Simulation summary

* Ca₂AgSi₃ in Fmmm, hole-type charge carriers: HSE06+SOC Seebeck coefficient S at T = 900 K and doping concentration 1e+18 cm⁻³ -10 uV/K, Seebeck coefficient S at T = 900 K and doping concentration 1e+19 cm⁻³ -10 uV/K, Seebeck coefficient S at T = 900 K and doping concentration 1e+20 cm⁻³ -10 uV/K, Seebeck coefficient S at T = 900 K and doping concentration 1e+21 cm⁻³ -1 uV/K